When Sr$_2$Mn$_4$Si$_3$Ge [Amm2] is calculated with SevenNet-l3i5 (machine-learned potential) (remark: doubtful: it relaxed to a cell whose proportions differ from the given one's by over 8%), the modulus of rigidity (Hill average) is 43.16 GPa, the Young's modulus (Voigt–Reuss–Hill average) is 104.5 GPa, the maximum phonon frequency at Γ (simulation cell) is 340.3 cm^-1, the SrMn$_2$Ge$_2$–SrMn$_2$Si$_2$ mixing energy (I4/mmm endmembers as reference) is -1.076 meV atom⁻¹, the Poisson's ratio (Voigt–Reuss–Hill average) is 0.210 and the longitudinal wave speed c$_L$ in a polycrystal is 4.841 km/s.